Computed values

We ran optB88-vdW//rev-vdW-DF2 on the reaction Si2H6* → SiH3SiH2* + H* on Si-terminated NiSi2(111) precovered with 15.6 Ni per nm² (1.15 nm² cell) (remark: not checked against measurements; the surface itself rearranges; an adsorbate has partly split) and found that its ΔE<sub>rxn</sub> (species adsorbed separately) is 0.08 eV.
We ran optB88-vdW//rev-vdW-DF2 on the reaction HCOOH* → HCOO* + H* on Rh(111) precovered with 1.3 acac per nm² (1.57 nm² cell, acac: acetylacetonate) (remark: not checked against measurements) and found that its ΔE<sub>rxn</sub> (species adsorbed separately) is -0.64 eV.
When the reaction Al-O + HCl → Al-Cl + H-O of one molecule with one Al-O bond in amorphous Al3O3N (at one 1.95 Å bond picked for a low transition state, with the attacked Al bonded to 4 O and 1 N, and the leaving O to 3 Al at angles of 109° and 138° to the bond) is calculated with r2SCAN+rVV10 (remark: this method missed its lab check on reaction energies; a learned potential made the glass; other bonds change too; the search is unsure in glasses with a metal; the molecule falls apart with no barrier), the reaction energy ΔE referenced to the isolated molecule and the bare glass, negative if favorable is 0.67 eV.
When the reaction O-H* + O-Si(SiCl3)Cl2* → (O)2Si(SiCl3)Cl* + HCl (later ligand exchange; following O-H* + Si2Cl6 → O-Si(SiCl3)Cl2* + HCl; the grafted Si is bonded to one OH of the surface; SiCl3 = trichlorosilyl) on hydroxylated m-HfO<sub>2</sub>(-111) surface with 2.3 nm⁻² terminal and 2.3 nm⁻² bridging OH (1.31 nm² cell) is calculated with RPBE//r2SCAN+rVV10 (remark: not checked against measurements; a surface group had already gained or lost an atom, unlike in the equation; the starting fragment isn't quite the equation's), the reaction energy ΔE with the products at infinite separation is 0.57 eV.
We ran r2SCAN on r2SCAN+rVV10 geometries on the reaction Ge-Se + HCl → Ge-Cl + H-Se of one molecule with one Ge-Se bond in amorphous-phase GeSe<sub>2</sub> (at one 2.4 Å bond picked for a low product, with the attacked Ge bonded to 4 Se, and the leaving Se to 2 Ge at an angle of 79° to the bond) (remark: the same calculation in r2SCAN+rVV10 missed its lab check on reaction energies; a learned potential made the glass) and found that its reaction energy ΔE referenced to the isolated molecule and the bare glass, negative if favorable is -0.09 eV.
We ran r2SCAN+rVV10 on the reaction O-Sn(tBu)(NMe2)2* + H2O → O-Sn(tBu)(NMe2)(OH)* + HNMe2 (co-reactant's ligand exchange; following O-H* + Sn(tBu)(NMe2)3 → O-Sn(tBu)(NMe2)2* + HNMe2; the grafted Sn is bonded to one O of the surface) on hydroxylated rutile SnO<sub>2</sub>(110) (4.7 terminal OH nm⁻², 4.7 bridging OH nm⁻²) (1.29 nm² cell) (remark: not checked against measurements; other bonds change too; sensitive to the slab's thickness) and found that its energy change on going from the separated reactants to the separated products is -0.22 eV, its product-complex energy relative to the separated reactants (products adsorbed, not yet desorbed) is -0.81 eV and its product desorption energy is 0.59 eV.
When the dissociation of adsorbed CH<sub>3</sub>CHCH<sub>2</sub> into adsorbed CH<sub>2</sub>CHCH<sub>2</sub> and H on CO-precovered Ir(211) (7.3 CO per nm²) (1.09 nm² cell) is calculated with r2SCAN+rVV10//rev-vdW-DF2 (remark: not checked against measurements; the layer rearranges into a higher form than its reference, and a lower one may exist; the layer rearranges into a lower form than its reference; the layer has a lower arrangement that the search missed), the ΔE<sub>rxn</sub> (species adsorbed separately) is -0.40 eV.
When the reaction Hf(CH3O)(MeCp)2(CH3)* + H* → Hf(MeCp)2(CH3)* + CH3OH* on Hf/N-terminated HfN(100) is calculated with RPBE//rev-vdW-DF2 (remark: this method puts whole depositions too far uphill), the ΔE<sub>rxn</sub> (species adsorbed separately) is 1.72 eV.